DFT results

Calculations on monoclinic BaTa2O6 (C2/m, monoclinic) with r²SCAN yield a vibrational Helmholtz energy A_vib at 50 K of 65 meV atom⁻¹, a vibrational Helmholtz energy A_vib at 100 K of 62 meV atom⁻¹, a vibrational Helmholtz energy A_vib at 200 K of 50 meV atom⁻¹, a vibrational Helmholtz energy A_vib at 298 K of 30 meV atom⁻¹, a vibrational Helmholtz energy A_vib at 600 K of -66 meV atom⁻¹ and a vibrational Helmholtz energy A_vib at 1000 K of -250 meV atom⁻¹.